Simulation summary

1. MgAgCl3 (R-3), +3% (0001) biaxial strain: DFT (PBEsol) energy relative to the unstrained cell -0.523 meV/atom, mean in-plane stress, positive in tension 1.671 GPa
2. In2Ga2As3Sb (P3m1), +1% (0001) biaxial strain: rev-vdW-DF2 energy relative to the unstrained cell 1.776 meV/atom, mean in-plane stress, positive in tension 1.043 GPa